We ran r2SCAN on Fe8NbMg3 (R3m) and found that its field gradient Vzz (Nb) is -0.24 ×10²¹ V/m², its field gradient's asymmetry (Nb) is 0.00, its quadrupole coupling size (Nb) is 1.84 MHz and its highest NQR line (Nb) is 0.307 MHz. When La5Mg4Cu4 (I4/m) is calculated with r2SCAN, the bulk modulus is 46 GPa. When SnBaO3 (R-3m) is calculated with r2SCAN, the mean Bader charge (Ba) is 1.63 e, the mean Bader charge (Sn) is 2.49 e and the mean Bader charge (O) is -1.37 e. When NbHfGeC (P-3m1) is calculated with r2SCAN, the calculated band gap is 0.00 eV. When Al3ZnMg2 (Cm) is calculated with r2SCAN, the mean Bader charge (Mg) is 1.52 e, the mean Bader charge (Zn) is -2.36 e and the mean Bader charge (Al) is -0.23 e. When MnAc2NaO6 (P2_1/c) is calculated with r2SCAN+U, the formation energy is -2.75 eV per atom. We ran r2SCAN+rVV10 shifted to the HSE06 gap on Al2Se5 (C2/m) and found that its refractive index at 589 nm (at 57° from a) is 2.43, its refractive index at 589 nm (at 20° from c) is 3.43 and its refractive index at 589 nm (along b) is 4.02. When Ca2AgNaBr6 (R3) is calculated with r2SCAN+rVV10, the mean Bader charge (Na) is 0.87 e, the mean Bader charge (Ag) is 0.54 e, the mean Bader charge (Ca) is 1.57 e and the mean Bader charge (Br) is -0.76 e. When MnSr2TlO5 (P4/mmm) is calculated with r2SCAN+U, the mean Bader charge (Tl) is 1.37 e, the mean Bader charge (Sr) is 1.60 e, the mean Bader charge (Mn) is 1.82 e and the mean Bader charge (O) is -1.28 e. We ran r2SCAN+rVV10 on 1T-TaS2 and found that its elastic constant (C11) is 183 GPa, its elastic constant (C12) is 37.6 GPa, its elastic constant (C13) is 11.9 GPa, its elastic constant (C33) is 48.3 GPa, its elastic constant (C44) is 15.4 GPa and its elastic constant (C14) is -6.2 GPa. We ran r2SCAN on AgPtSr2 (P4/mmm) and found that its absorption of a small sphere in water (400 to 700 nm) is 26 μm²/μm³ and its absorption of a small sphere in water (700 to 1350 nm) is 10 μm²/μm³. When MgCa6Sr (R-3m) is calculated with r2SCAN, the formation energy is 0.08 eV per atom.